| Formula | Space group | Case | Theory | Remark | Result |
|---|---|---|---|---|---|
| ScCu₅Ga₇ | No. 5 | point defect Vac(Ga)× (next to 6 Cu, 7 Ga and 1 Sc), 26-atom cell, from the pure elements | vdW-DF2 | doubtful: it includes the strain energy of another functional's geometry | defect formation enthalpy ΔH_f -0.03 eV |
| NbMo₂CrN₄ | No. 156 | point defect F(N) (next to 6 Mo), 1 in 16 | MS0 | doubtful: it includes the strain energy of another functional's geometry | ΔE_sub 1.03 eV |
| Y2IrSi2 | C2/m | Rh substituting for Ir, 1 in 6 | r2SCAN+rVV10 | - | ΔE_sub -0.01 eV |
| YInV₂O₈ | No. 119 | point defect Nb(V) (site 2 of 2), 1 in 6 | HSE06 | doubtful: it includes the strain energy of another functional's geometry | ΔE_sub -0.27 eV |